compound & space group & system & observed & functional & calculated band gap Eg [eV] \\
\hline
ordered KCrTe1.75Se0.25 & P3m1 & - & - & DFT-HSE06 & 0.95 \\
NaNiF3 & Cmcm & - & - & DFT-HSE06 & 6.30 \\
AgZrNSe & Pmn21 & - & - & DFT-HSE06 & 1.84 \\
RbInSiO4 & R-3 & - & - & r2SCANh & 4.31 \\
CuInZrTe4 & P2/m & - & - & r2SCAN+rVV10 & 0.00 \\
MnPd4Ag & P4/mmm & - & - & DFT-PBEsol & 0.00 \\
Li3NbO4 & P-1 & - & - & DFT-HSE06 & 5.88 \\
Ca3TiO5 & R-3m & - & - & DFT-r2SCAN & 3.73 \\
Li5BO4 & Pbca & - & - & DFT-HSE06 & 7.60 \\
ordered BeGa0.5Al2.5SiN5 & P21 & - & - & G0W0 with spin-orbit coupling & 6.67 \\
MgSiO3 post-perovskite & - & - & MgSiO3 (enstatite, Pbca): band gap = 8.8 eV (300 K, normal-incidence specular reflectance) & DD-r2SCANH & 9.00 \\
SrFe2SiO5 & P21/m & - & - & r2SCAN+U & 1.64 \\
beta-Cr2N & P-31m & - & band gap = 0 eV (metallic, no gap) & DFT-PBEsol & 0.00 \\
CuHgO2 & P21/c & - & - & r2SCAN+U & 1.59 \\
Pd2SnS12 & P-1 & - & - & r2SCAN+rVV10 & 1.08 \\
CoFeO(PO4) & Pnma & - & - & r2SCAN+U & 2.32 \\
BaZrSe3 & Pnma & - & - & G0W0 with spin-orbit coupling & 1.19 \\
Cu(OH)Br & P21/c & - & - & r2SCAN+rVV10 & 0.84 \\
Li5MgMn2N3S & Pc & - & - & DFT-HSE06 & 2.35 \\
NbCuAu3As2 & P-6 & no spin & - & r2SCAN+rVV10 & 0.00 \\
CaSO4 & P3121 & - & - & DD-r2SCANH & 9.92 \\
Sr7Sn(BO3)6 & R-3 & - & - & DFT-HSE06 & 5.70 \\
CsLi3TiS4 & P-43m & - & - & HSEsol & 3.91 \\
CsRb3CaCr3Br6Cl6 & P1 & - & - & DFT-HSE06 & 2.89 \\
Pd2S & P4/mmm & spin polarisation off & - & r2SCAN+rVV10 & 0.00 \\
Sn3O4 & C2/m & - & Sn3O4 (phase not stated): optical gap = 2.62 eV (hydrothermally grown microspheres) & DFT-HSE06 & 1.81 \\
Tl2HgSnTe4 & I-42m & - & - & G0W0 with spin-orbit coupling & 0.55 \\
FeHgSn2 & Aea2 & - & - & DFT-r2SCAN & 0.00 \\
Cu2GeSb2S6 & I-42m & - & - & DFT-HSE06 & 1.66 \\
KYSn4S10 & C2/m & - & - & DFT-HSE06 & 2.38 \\
Cs4WS5 & P21/m & start: HSE06 & - & GW (G0W0@HSE06) & 2.44 \\
LaNbS4 & C2/c & - & - & r2SCAN+rVV10 & 0.74 \\